Computed values

## monoclinic silver tin arsenide (AgSn2As3) (space group Cc, monoclinic), electrons in the conduction band
HSE06+SOC results
Seebeck coefficient at 600 K and a carrier concentration of 1e+18 cm⁻³: -47 μV K⁻¹
Seebeck coefficient at 600 K and a carrier concentration of 1e+19 cm⁻³: -118 μV K⁻¹
Seebeck coefficient at 600 K and a carrier concentration of 1e+20 cm⁻³: -102 μV K⁻¹

## orthorhombic bismuth aluminum oxide (BiAlO3) (space group Pcca, orthorhombic), electrons in the conduction band
r2SCAN+SOC results
Seebeck coefficient at 600 K and a carrier concentration of 1e+18 cm⁻³: -478 μV K⁻¹
Seebeck coefficient at 600 K and a carrier concentration of 1e+19 cm⁻³: -283 μV K⁻¹
Seebeck coefficient at 600 K and a carrier concentration of 1e+20 cm⁻³: -114 μV K⁻¹